DFT results

Task: estimate the r2SCAN meta-GGA result for a neutral V_N center in Zr3GaN [Cmcm] (nitrogen-rich environment).
Answer: E_form 4.90 eV

Task: estimate the r2SCAN meta-GGA result for a neutral Ba vacancy in BaPd2Zn2 [I4/mmm] (Ba-rich).
Answer: E_form 3.34 eV

Q: What does r2SCAN+rVV10 give for a neutral V_Te center in Cs2AgNbTe4 [Fddd] (tellurium-rich environment)?
A: The E_form is 2.86 eV.

As measured, Ir (Fm-3m) has a vacancy formation energy of 1.97 eV.
Q: What does r2SCAN meta-GGA give for a neutral V_Ir center in face-centered cubic Ir (iridium-rich environment)?
A: The E_form is 1.65 eV.

Q: What does r2SCAN meta-GGA give for a neutral V_O center in HfTeO5 [Cc] (oxygen-rich environment)?
A: The E_form is 1.98 eV.

Task: estimate the r2SCAN+rVV10 result for a neutral V_Te center in Tb2PbTe [I41/amd] (tellurium-rich environment).
Answer: E_form 4.62 eV

Q: What does r2SCAN meta-GGA give for a neutral V_La center in LaBO3 [Pnma] (lanthanum-rich environment)?
A: The E_form is 15.28 eV.

Q: What does r2SCAN+rVV10 give for a neutral V_Se center in layered monoclinic GeSe2 (selenium-rich environment)?
A: The E_form is 1.26 eV.

Q: What does r2SCAN meta-GGA give for a neutral V_La center in LaAu3Ge2 [C2/m] (lanthanum-rich environment)?
A: The E_form is 4.29 eV.

Q: What does r2SCAN+rVV10 give for a neutral V_Se center in Cs4HfSe4 [I-42m] (selenium-rich environment)?
A: The E_form is 4.68 eV.

Q: What does r2SCAN+rVV10 give for a neutral Ag vacancy in AgZnGaSe3 [I-42d] (Ag-rich)?
A: The E_form is 0.64 eV.

Task: estimate the r2SCAN+rVV10 result for a neutral V_O center in ilmenite-type TlSbO3 (oxygen-rich environment).
Answer: E_form 3.94 eV

Q: What does r2SCAN meta-GGA give for a neutral N vacancy in LiHf3N4 [I4/mmm] (N-rich)?
A: The E_form is 3.95 eV.

Q: What does r2SCAN meta-GGA give for a neutral V_N center in MgZrN2 [R-3m] (nitrogen-rich environment)?
A: The E_form is 3.75 eV.

Task: estimate the r2SCAN meta-GGA result for a neutral Zn vacancy in zinc-blende ZnSe [F-43m] (Zn-rich).
Answer: E_form 3.74 eV

Task: estimate the r2SCAN meta-GGA result for a neutral V_O center in BaRu3O9 [P21/m] (oxygen-rich environment).
Answer: E_form 0.84 eV

Q: What does r2SCAN+rVV10 give for a neutral V_Te center in Ge4Te3Se [R3m] (tellurium-rich environment)?
A: The E_form is 1.81 eV.

Task: estimate the r2SCAN+rVV10 result for a neutral V_Cd center in Cu2CdGeTe2S2 [C2] (cadmium-rich environment).
Answer: E_form 1.39 eV

Q: What does r2SCAN meta-GGA give for a neutral O vacancy in Rb2Ti6O13 [C2/m] (O-rich)?
A: The E_form is 5.50 eV.

Q: What does r2SCAN+rVV10 give for a neutral V_Se center in Cu2SiSe3 [Cc] (selenium-rich environment)?
A: The E_form is 2.07 eV.

Task: estimate the r2SCAN+rVV10 result for a neutral V_Cu center in CuHg2AlTe4 [I-4] (copper-rich environment).
Answer: E_form 0.22 eV

Q: What does r2SCAN meta-GGA give for a neutral V_Ni center in PbNiF4 [P21/c] (nickel-rich environment)?
A: The E_form is 3.78 eV.

Task: estimate the r2SCAN+U result for a neutral O vacancy in CaNiGe2O6 [C2/c] (O-rich).
Answer: E_form 3.67 eV

Task: estimate the r2SCAN meta-GGA result for a neutral V_O center in triclinic BiTaO4 (oxygen-rich environment).
Answer: E_form 4.25 eV

Task: estimate the r2SCAN+rVV10 result for a neutral V_S center in BaS3 [P21212] (sulfur-rich environment).
Answer: E_form 0.61 eV

Q: What does r2SCAN meta-GGA give for a neutral V_Al center in MgAl2GeN4 [I-42m] (aluminum-rich environment)?
A: The E_form is 9.35 eV.

Task: estimate the r2SCAN+rVV10 result for a neutral V_Si center in InSiTe3 [P-31m] (silicon-rich environment).
Answer: E_form 1.88 eV

Q: What does r2SCAN meta-GGA give for a neutral V_O center in BaSrMo2O6 [Fm-3m] (oxygen-rich environment)?
A: The E_form is 5.71 eV.

Q: What does r2SCAN+rVV10 give for a neutral V_In center in La2InTe [Cmcm] (indium-rich environment)?
A: The E_form is 2.43 eV.

Q: What does r2SCAN+rVV10 give for a neutral V_Se center in Ag2HgGeSe2S2 [C2] (selenium-rich environment)?
A: The E_form is 1.54 eV.

Task: estimate the r2SCAN+rVV10 result for a neutral V_Se center in CsSmCdSe3 [Cmcm] (selenium-rich environment).
Answer: E_form 3.02 eV

Q: What does r2SCAN meta-GGA give for a neutral N vacancy in LaN2 [C2/c] (N-rich)?
A: The E_form is 0.11 eV.